Computed values

According to RPBE//rev-vdW-DF2, NH3(a) → NH2(a) + H(a) on Si-terminated TaSi2(10-12) predosed to a coverage of 7.9 N atoms/nm² (1.53 nm² surface supercell) (remark: the barrier may be too high, as the path starts above the reactants' lowest state; the surface itself rearranges; the layer rearranges into a higher form than its reference, and a lower one may exist; the search may have missed a lower arrangement of the layer; may include a further rebuilding of the surface) has an ETS(covered) − ETS(clean), both relative to the gas phase of -0.32 eV.

According to HSE06 on r²SCAN geometries, an In atom (bonded to 6 O; 3.71 Å from the defect) at interstitial H (charge -1; as H on metal; nearest metals Zn at 1.7 Å, In at 1.9 Å, Zn at 2.9 Å, Zn at 3.3 Å and Zn at 3.4 Å) in amorphous In-Zn oxide (In:Zn = 1:1) (remark: such values missed their lab check, which had only other elements; a learned potential made the glass; usually not the lowest form at this charge; includes a lasting rearrangement of the glass) has a nuclear quadrupole interaction constant C_Q(¹¹⁵In) of 78 MHz.

At the r²SCAN+rVV10 level, a neutral S atom on Ge's site in H-covered Ge(110) (surface cell area 1.36 nm²) shows a mean S–host nearest-neighbor distance in the fourth atomic layer of 2.54 Å, a d_avg of the S–host bonds with S in atomic layer 6 of 2.54 Å and a ⟨d(S–host)⟩, top layer, site's H removed of 2.39 Å.

At the HSE06-D3(BJ)//r²SCAN+rVV10 with a ωB97M-V cluster correction level, the etch step (*Ge)2(*GeI)GeI + H2O(g) → (*Ge)2GeI(OH) + *GeHI (H2O breaking the Ge-Ge dimer bond) on Ge(100)-(2×1) slab fully I-capped at the dimers, one I per dimer atom (surface unit cell of 1.28 nm²) (remark: r2SCAN+rVV10 missed its lab check on barriers) shows an activation energy from the adsorbed state of 2.28 eV, a transition-state energy relative to the separated reactants of 2.08 eV and a reverse barrier of 0.95 eV.

According to HISS, the (N_{O}–Va_{O}) defect complex in bixbyite diindium trioxide (Ia-3, #206) (N↑ − N↓ equivalent to 0 μB at q = +3 and 1 μB at q = +2, higher-lying local minimum at q = +2) (remark: one charge is never the lowest (negative U); the pair isn't bound at some charges; the host also self-traps holes; from an extrapolated curve; such barriers missed their lab check, and real ones can be far lower) has an activation barrier for capture of a hole at charge +2, Marcus model of 2.06 eV.

At the ωB97M-V/C-PCM//B3LYP-D4 level, the aqueous TaO(OH)2-OTaO(OH)2 + HBr reaction (Ta–O cleavage, Ta2O5 cluster model) (3 extra explicit H2O, [preassociated etchant] = 1 M, via initial coordination of the entering group to the metal) (remark: this method missed its lab check; the metal has fewer neighbors than in many solids, so may react far more easily than its film; the metal may hold too few waters; ωB97M-V's barriers on metals are below measured ones; forms with a further bridge, which can be much lower, were left out) shows a log10 of the per-bond transition state theory rate in s⁻¹ at 25 °C with 1 M preformed etchant complex of -1.1.

According to TASK on r²SCAN geometries, 3C-SiC (F-43m) with Zn on 6.25% of the Si sites (3.0×10²¹ cm⁻³) (periodic array of neutral dopants, at the undoped r2SCAN lattice, no spin-orbit coupling) (remark: not checked against measurements; its carriers are neither clearly free nor bound; the valence band edge is ill-defined) has a doping-induced energy shift of the lowest VBM sublevel, minority spin of -0.501 eV, a spectral weight of the lowest-lying minority-spin level derived from the valence-band edge of 38 %, a ΔE on doping, 2nd-lowest split VBM level (minority spin) of 0.593 eV and a minority-spin spectral weight of the second-lowest VBM sublevel of 55 %.

According to LAK on r²SCAN geometries, a Ga atom (bonded to 4 O at 1.78 to 1.87 Å) in non-crystalline In-Ga oxide of metal composition In:Ga = 1:5 (quenched, defect-free, sample ID 3) (remark: such values missed their lab check; a learned potential made the glass; the sign means little, as η is near 1) has a ⁷¹Ga C_Q of -19.3 MHz.

According to LAK with a full core hole on r²SCAN geometries, an O atom (neighbours Zn at 1.98 Å (which has 4 O), In at 2.10 Å (5 O), Zn at 2.12 Å (5 O), In at 2.23 Å (5 O)) in amorphous In-Zn oxide (In:Zn = 1:2) (defect-free, quenched sample 4, 1 eV broadening, energy scale calibrated to ZnO's measured peak) (remark: not checked against measurements; a learned potential made the glass) has an O K-edge absorption cross section at the 1st of 4 peaks of 1.01 Mb, a σ_peak (O K-edge, 2nd of 4 peaks) of 0.82 Mb, a σ_abs at the 3rd of 4 O K-edge peaks of 0.43 Mb and an O K-edge XAS peak cross-section (peak 4 of 4) of 0.43 Mb.

At the optB88-vdW on rev-vdW-DF2 geometries level, an ordered monolayer of C6H6O (R-OH → RO* + ½ H2, R = phenyl) on bare (100)-oriented copper surface (3.94 molecules/nm², 2 per cell) (remark: this kind of calculation missed its lab check; such changes were mostly too negative; noisy by about 0.05 eV) shows a ΔΦ of -0.50 eV.

According to HSE06-D3(BJ)//r²SCAN+rVV10, the reaction O-Ni(iPr-amd)* + N2H4 → O-Ni(NHNH2)* + HiPr-amd (co-reactant's ligand exchange; following O-H* + Ni(iPr-amd)2 → O-Ni(iPr-amd)* + HiPr-amd; the grafted Ni is bonded to one O and one OH of the surface; iPr-amd = N,N'-diisopropylacetamidinato) on low-cristobalite SiO2(101) with 4.9 single silanol groups per square nanometre (surface cell area 1.63 nm²) (remark: r2SCAN+rVV10 missed its lab check on barriers; a higher saddle may lie on the way; a spin crossing wasn't calculated; the reference surface isn't in its lowest form; the reference surface relaxed to a lower form; the surface rearranged as it relaxed) has an activation energy from the adsorbed state of 0.95 eV, a transition-state energy relative to the separated reactants of -0.03 eV and an Eb,rev referenced to the adsorbed products of 0.09 eV.

According to HSE06 band edges on the r²SCAN+rVV10 line-up, an MFM capacitor at V = 0 (film: Pca21 Hf0.5Zr0.5O2 (001), both electrodes: TiN (111) with Ti termination) (8 cation planes thick, ordered alloy, rock-salt TiN strained to fit the film, abrupt single-domain model, polarization counted from cubic fluorite, with 1/2 O added and 1/2 H added for each outermost cation at its top interface, polarized away from the top interface) (remark: this method missed its lab check; the film became distorted at an interface) has a conduction-band offset from the electrode Fermi level (P away from the interface) of 1.20 eV, an electron injection barrier at the electrode to which the polarization points of 0.78 eV, a φBp at the interface where P points from the electrode into the film of 4.54 eV and a hole SBH at the interface on the head side of the polarization vector of 4.96 eV.

At the optB86b-vdW on r²SCAN geometries level, Ag migration by the vacancy mechanism in RuSi (Pm-3m) (on Si's site, paired with a vacancy of Si, rich limits set by the pure elements or spontaneous vacancies, ignoring other compounds) (remark: the same calculation in r2SCAN missed its lab check; may not be converged with the cell's size; diffusion in real samples may be far faster) shows an activation energy of diffusion with equilibrium vacancies, Ru-rich of 2.39 eV and an activation energy of diffusion with equilibrium vacancies, Si-rich of 3.00 eV.

At the HSE06 (relaxed in HSE06) level, substitutional F at the O site in amorphous InGaZnO4 quenched at 270 K/ps (remark: a learned potential made the glass; not checked against measurements; the sites that gave a value needn't be typical) shows a σ(ΔE_rxn) over sites for filling V_O from ½F2 (q = +2 → +1, EF = EC) of 0.63 eV.

At the DD-r²SCAN + one-dimensional multiphonon theory with HSE06 coupling level, the (Ga_{As}–H_{i}) defect complex in gallium monoarsenide (GaAs) (spin state with total moment 0 μB for defect charge +1 and 1 μB for defect charge 0) (remark: the spin is unsure; from an extrapolated curve; other routes probably dominate; depends on where the coupling is taken; such values missed their lab check badly, and real capture can be far faster) shows a direct nonradiative multiphonon electron capture cross section at T = 300 K, initial charge state +1 of 1.7e-21 cm².

According to RPBE on r²SCAN geometries, vacancy-assisted Nb migration in hafnium metal (Hf) (P63/mmc, #194) (occupying the Hf lattice site, associated with a missing Hf atom) (remark: the same calculation in r2SCAN missed its lab check on differences between solutes) has a Q with thermal equilibrium vacancies of 2.91 eV and an activation energy for diffusion with a frozen-in vacancy concentration of 0.67 eV.

According to LAK on r²SCAN geometries, an O atom (bonded to 2 In and 2 Ga at 1.96 to 2.16 Å) in non-crystalline In-Ga oxide of metal composition In:Ga = 1:2 (quenched, defect-free, sample ID 8) (remark: such values missed their lab check; a learned potential made the glass; the sign means little, as η is near 1) has a ¹⁷O quadrupolar coupling constant C_Q of -1.51 MHz.

According to r²SCAN, a free-standing 1.49 nm thick (110) film of AuAl2 (Fm-3m) (7 atomic layers, 300 K, current along [1-10]) (remark: not checked against measurements) has a ballistic conductance per unit width at E − EF = -0.2 eV of 13.2 G₀/nm, a ballistic conductance per unit width at E − EF = -0.1 eV of 13.2 G₀/nm, a ballistic conductance per unit width at E − EF = +0.1 eV of 12.8 G₀/nm and a ballistic conductance per unit width at E − EF = +0.2 eV of 11.9 G₀/nm.

According to TASK, a C vacancy near the interface of SiO2 on 4H-SiC(1-100) (2.0 Å into the 4H-SiC from interface 1, at a site bonded to 4 Si) (remark: one site in one model; the same calculation in HSE06 missed its lab check) has a U_eff (q = -1) of -0.16 eV.

According to r²SCAN on r²SCAN+rVV10 geometries, chlorine-doped 2H-WS2 (P63/mmc) at a doping level of 7.7×10²⁰ atoms/cm³ (2.08% S-site substitution) (bulk van der Waals crystal, ordered neutral dopants, lattice fixed at undoped-host r2SCAN+rVV10 values, 3m site, without spin-orbit coupling) (remark: not checked against measurements; another form is close in energy, and other methods may prefer it) has an impurity scattering potential for electrons (rms matrix element times cell volume) at q = 0.66 Å⁻¹ and 0.00 eV from the conduction band edge of 45 eV Å³.

According to PBEsol (partly with r²SCAN force constants) + T-matrix and Boltzmann transport, the oxygen monovacancy (V_O) in rutile germanium(IV) oxide (P42/mnm, #136) (uncharged defects at 1E20/cm3, mean over crystal directions) (remark: the same calculation in r2SCAN missed its lab check; a lower structure may have been missed; this charge state may not be the stable one) has a LTC at 300 K with a 20 nm boundary MFP of 11.7 W/m-K, a LTC at 300 K with a 100 nm boundary MFP of 18.3 W/m-K and a LTC at 300 K with a 1000 nm boundary MFP of 25.1 W/m-K.

At the HSE06 on r²SCAN geometries level, CdTe (F-43m) with P replacing 3.12% of the Te atoms (4.5×10²⁰ cm⁻³) (periodic dopant array, charge state q = 0, cell fixed to the undoped r2SCAN+rVV10 lattice, no SOC) (remark: this method missed its lab check) shows a calculated ΔEg on doping (host-like band edges) of -0.046 eV.

According to LC-ωPBE-D3(BJ)/SMD//B3LYP-D4, the aqueous oxidation of the Si-C bond of Si(OSiH3)2(OH)-CH3 (a cluster model of a low-k organosilicate) by H2O2 (3 further explicit waters, etchant at 1 mol/L, multistep oxidation) (remark: this method missed its lab check; the change with temperature is unreliable) has a log10 of the Eyring rate constant per bond (s⁻¹) at 80 °C and 1 M etchant of -18.5.

According to RPBE ΔSCF on r²SCAN+rVV10 geometries, a C atom (bonded to H and 2 C, and to Ta of the surface) of intact adsorbed Pt(MeCp)Me3 on bare cubic TaN(100), distorted (coverage 0.65 per nm²) (remark: its lab check passed, but had no case like this; the thin slab distorts; the surface is metastable, as it has a lower form; partly dissociated, with a bond stretched by over 18%; the slab is probably too thin, so it may be 0.4 eV off) has a C 1s core-level binding energy relative to EF (calibrated against one experimental peak) of 284.15 eV.